When Zr$_2$NbSi$_2$ (P4/mbm, no. 127) is calculated with r2SCAN meta-GGA, the length of lattice vector a is 6.882 Å and the unit-cell edge length c is 3.749 Å.
We ran PET-OMat-S (machine-learned potential) on Li$_2$Cu$_2$In$_8$As$_3$PS$_8$ (Pm, no. 6) and found that its enthalpy of formation is -0.5 eV/atom.